First-principles data

Se3 Si1 Yb4 (P2/c, no. 13) by HSE12s -> computed band gap 0.00 eV
Au1 H6 Rb2 Tl1 (Fm-3m, no. 225) by WC -> computed band gap 0.00 eV